DFT results

r2SCAN meta-GGA predicts that the (Mg_Si + Cl_C) complex in 4H-silicon carbide (P63mc) (4H polytype, charge -1, on the C site with 4 Si at 1.88 to 1.90 Å and the Si site with 4 C at 1.88 to 1.89 Å, atom: Cl with 3 Si at 2.20 to 2.60 Å and 1 Mg at 2.30 Å, part of the defect) has a ground-state Bader charge of Cl of -0.92 e.
r²SCAN on r²SCAN+rVV10 geometries gives a Cl atom (bonded to Si of the surface) of adsorbed atomic Cl on Si(100)-(2×1):H with H–Si–Si–H dimers (surface concentration Γ = 0.85 nm⁻²) (remark: a bond of the surface opens) a ground-state Bader charge of Cl of -0.77 e, a Bader charge of Cl with the core hole (hole charge included) of -0.03 e and a ΔN_Bader of the adsorbate (core-hole state minus ground state, overestimates charge transfer) of 0.27.